Calculated properties

| Crystal | Symmetry | Case | Functional | Electronic relative permittivity ε_el provided to AMSET |
|---|---|---|---|---|
| orthorhombic AgGaS3Zn | C2221, no. 20 | temperature: 600, bands: hse06, carriers: holes, doping: 19 | perturbation theory (r2SCAN) | 6.0 |